DFT results

| Crystal | Case | Theory | Remark | Areal density of contacts between hafnium in the film and tungsten in the electrode [per nm²] | Length of the shortest contact between hafnium in the film and tungsten in the electrode [Å] | Average Hf(film)–W(electrode) contact distance [Å] |
|---|---|---|---|---|---|---|
| a shorted capacitor of polar (Pca21) Hf0.5Zr0.5O2 (001) between W(110) electrodes | 8 cation planes thick, ordered alloy, bcc W strained to fit the film, single domain, polarization counted from cubic fluorite, with Ge in place of all the outermost cations at its top interface, polarized toward the top interface, at the interface that the polarization points away from | r2SCAN+rVV10 | not checked against measurements; an interface reacted | 15.1 | 2.94 | 3.51 |